{"formula": "InGaZnO₄ quenched into the amorphous state at 270 K ps⁻¹", "case": "O atom (bonded to 3 In and 1 Zn; 3.98 Å from the defect) at interstitial H (charge +1; as a hydroxyl; nearest metals Zn at 2.5 Å, Ga at 2.6 Å, In at 2.6 Å, Zn at 2.9 Å and In at 3.1 Å)", "xc": "r²SCAN", "remark": "not checked against measurements; a learned potential made the glass; without the cell's charged background, about 0.2 eV higher per unit of positive charge; with the core hole its sign may differ", "initial-state contribution to the O 1s binding energy shift from the average over O atoms in the defect-free film [eV]": -0.08, "defect-induced initial-state shift in the O 1s binding energy of the same atom [eV]": -0.02}